Calculated properties

With r2SCAN+rVV10 shifted to the HSE06 gap, we obtain for Ba2Bi2SeSr2 [No. 139] a refractive index perpendicular to the c axis at 589 nm of 3.57 and a refractive index at 589 nm for light polarized along c of 3.81.
Calculations on C8H7N3O3S [No. 2] with r2SCAN+rVV10 shifted to the HSE06 gap yield an index of refraction at 35° to the a-axis for a wavelength of 589 nm of 1.55, a refractive index for 589 nm light polarised at an angle of 28° to the b-axis of 2.03 and an index of refraction at 55° to the a-axis for a wavelength of 589 nm of 2.17.
With r2SCAN+rVV10 shifted to the HSE06 gap, we obtain for C20H18N4O12S2 [No. 2] an index of refraction at 38° to the a-axis for a wavelength of 589 nm of 1.70, an index of refraction at 589 nm for light polarized 48° from the c-axis of 1.83 and an index of refraction at 589 nm for light polarized 42° from the c-axis of 1.99.
Calculations on SrCeGe2O7 [C2] with r2SCAN shifted to the HSE06 gap yield an index of refraction at 589 nm for light polarized 7° from the c-axis of 1.84, a n (λ = 589 nm, E nearly ⊥ bc) of 1.88 and a refractive index along the b axis at 589 nm of 1.88.
Calculations on K2Na(CO3)(HCO3)·2H2O [Pnma] with r2SCAN+rVV10 shifted to the HSE06 gap yield a refractive index along the a axis at 589 nm of 1.53, a refractive index along the b axis at 589 nm of 1.43 and a refractive index at 589 nm for light polarized along c of 1.55.
Calculations on CePd3Rb2S6 [No. 69] with r2SCAN+rVV10 shifted to the HSE06 gap yield a refractive index along the a axis at 589 nm of 3.68, a refractive index along the b axis at 589 nm of 2.94 and a refractive index at 589 nm for light polarized along c of 3.94.
With r2SCAN+rVV10 shifted to the HSE06 gap, we obtain for C8H17ClF2N3O2P [P-1] an index of refraction at 28° to the a-axis for a wavelength of 589 nm of 1.55, an index of refraction at 589 nm for light polarized 34° from the c-axis of 1.59 and a refractive index for 589 nm light polarised at an angle of 50° to the b-axis of 1.61.
With r2SCAN shifted to the HSE06 gap, we obtain for CoKRhSe3 [No. 11] an index of refraction at 589 nm for light polarized 20° from the c-axis of 2.91, an index of refraction at 34° to the a-axis for a wavelength of 589 nm of 3.16 and a refractive index for 589 nm light polarised at an angle of 28° to the b-axis of 3.87.
With r2SCAN+rVV10 shifted to the HSE06 gap, we obtain for Cs4La3Se8Sm [No. 166] a refractive index perpendicular to the c axis at 589 nm of 2.44 and a refractive index at 589 nm for light polarized along c of 2.32.
Calculations on O8Sn3Zn2 [No. 12] with r2SCAN shifted to the HSE06 gap yield a n (λ = 589 nm, E nearly ⊥ bc) of 1.92, an index of refraction at 589 nm for light polarized 4° from the c-axis of 1.99 and a refractive index along the b axis at 589 nm of 1.99.
Calculations on RbTlMoS4 [Cmcm] with r2SCAN+rVV10 shifted to the HSE06 gap yield a refractive index along the a axis at 589 nm of 2.95, a refractive index along the b axis at 589 nm of 2.87 and a refractive index at 589 nm for light polarized along c of 3.19.
With r2SCAN shifted to the HSE06 gap + spin-orbit coupling, we obtain for BiCs2Li [No. 63] a refractive index along the a axis at 589 nm of 3.02, a refractive index along the b axis at 589 nm of 3.70 and a refractive index at 589 nm for light polarized along c of 3.13.
Calculations on K3NpO8Si2 [No. 12] with r2SCAN shifted to the HSE06 gap yield an index of refraction at 589 nm for light polarized 5° from the c-axis of 1.74, a refractive index along the b axis at 589 nm of 1.75 and a n (λ = 589 nm, E nearly ⊥ bc) of 1.81.
With r2SCAN+U shifted to the HSE06 gap, we obtain for F3Fe2O [No. 38] a refractive index along the a axis at 589 nm of 2.02, a refractive index along the b axis at 589 nm of 1.75 and a refractive index at 589 nm for light polarized along c of 1.88.
Calculations on Er3HoS8Tl4 [No. 166] with r2SCAN+rVV10 shifted to the HSE06 gap yield a refractive index perpendicular to the c axis at 589 nm of 2.72 and a refractive index at 589 nm for light polarized along c of 2.83.
Calculations on Br8LiPu2Rb [No. 10] with r2SCAN+rVV10 shifted to the HSE06 gap yield an index of refraction at 35° to the a-axis for a wavelength of 589 nm of 1.73, an index of refraction at 589 nm for light polarized 40° from the c-axis of 1.82 and a refractive index along the b axis at 589 nm of 1.82.